| Formula | System | Method | Remark | Result |
|---|---|---|---|---|
| gas-phase reaction Ni(dmap)2 + CH3 → Ni(CH3N(CH2)CH2CH(CH3)O)(dmap) + CH4 | dmap: 1-dimethylamino-2-propoxide | PBE0-D3(BJ)//ωB97X-D3(BJ) | the same calculation in ωB97M-V missed its lab check on activation energies; spin-contaminated | activation enthalpy at 298 K (from separated reactants, doublet path) 31.2 kJ/mol |
| protolytic elimination of HCl from MoO(CH3O)Cl3 + CH3OH to form MoO(CH3O)2Cl2 in the gas phase | - | CCSD(T)//ωB97X-D3(BJ) | the same calculation in ωB97M-V missed its lab check on activation energies; its basis overbinds saddles with such heavy atoms, so the barrier is probably too low | activation enthalpy at 298 K (from separated reactants, singlet path) -3.5 kJ/mol |
| Si(CH3)4 + SiHCl → CH3SiHClSi(CH3)2CH3 (insertion, gas phase) | - | CCSD(T)//ωB97X-D3(BJ) | the same calculation in ωB97M-V missed its lab check on activation energies | activation enthalpy at 298 K (from separated reactants, singlet path) 73.0 kJ/mol |
| gas-phase abstraction dicarbonyl(ethylcyclopentadienyl)rhodium + OH → Rh(cyclo[C(CH2CH2)CHCHCHCH])(CO)2 + H2O | - | ωB97M-V//ωB97X-D3(BJ) | this method missed its lab check on activation energies | activation enthalpy at 298 K (from separated reactants, doublet path) -7.0 kJ/mol |
| gas-phase ligand-exchange reaction SiF(CH3)3 + Al(CH3)3 → Si(CH3)4 + Al(CH3)2F | - | PBE0-D3(BJ)//ωB97X-D3(BJ) | not checked against measurements | activation enthalpy at 298 K (from separated reactants, singlet path) 64.1 kJ/mol |
| gas-phase ligand-exchange reaction RuH(O)F3 + BH3 → RuH2(O)F2 + BH2F | - | CCSD(T)//ωB97X-D3(BJ) | not checked against measurements; a species has a lower, rearranged form; its basis overbinds saddles with such heavy atoms, so the barrier is probably too low | activation enthalpy at 298 K (from separated reactants, singlet path) -13.3 kJ/mol |
| gas-phase protolysis Pt(CH3)2(cod) + (CH3)2NNH2 → Pt(CH3N(CH3)NH)(CH3)(cod) + CH4 | cod: 1,5-cyclooctadiene | PW6B95-D3(BJ)//ωB97X-D3(BJ) | the same calculation in ωB97M-V missed its lab check on activation energies | activation enthalpy at 298 K (from separated reactants, singlet path) 139.2 kJ/mol |
| gas-phase protolysis Ni(CH2CHCH2)Cp + (CH3)2NNH2 → Ni(CH3N(CH3)NH)Cp + CH3CHCH2 | - | PBE0-D3(BJ)//ωB97X-D3(BJ) | the same calculation in ωB97M-V missed its lab check on activation energies | activation enthalpy at 298 K (from separated reactants, singlet path) 61.1 kJ/mol |
| gas-phase reaction MoH2Cp2 + SiH(OSiH3)3 → MoH(Si(OSiH3)3)Cp2 + H2 | second reactant: a molecular model of a hydride; surface modeled: silica | r²SCAN-D4//ωB97X-D3(BJ) | not checked against measurements | activation enthalpy at 298 K (from separated reactants, singlet path) 167.4 kJ/mol |
| the gas-phase abstraction ScCp2Cl + SiH3 → ScCp2 + SiH3Cl | - | r²SCAN-D4//ωB97X-D3(BJ) | the same calculation in ωB97M-V missed its lab check on activation energies; the saddle lies below the separated products | activation enthalpy at 298 K (from separated reactants, doublet path) -27.9 kJ/mol |
| gas-phase oxygen transfer Ir(C2H4)(acac) + N2O → IrO(C2H4)(acac) + N2 | acac: acetylacetonate | r²SCAN-D4//ωB97X-D3(BJ) | the same calculation in ωB97M-V missed its lab check on activation energies; strong spin-orbit coupling is left out; a far lower saddle may exist | activation enthalpy at 298 K (from separated reactants, triplet path) 46.2 kJ/mol |
| gas-phase ligand-exchange reaction Pt(CH3)2(CO)2 + AlH3 → PtH(CH3)(CO)2 + AlH2(CH3) | - | PW6B95-D3(BJ)//ωB97X-D3(BJ) | not checked against measurements; a lower saddle may exist | activation enthalpy at 298 K (from separated reactants, singlet path) -35.9 kJ/mol |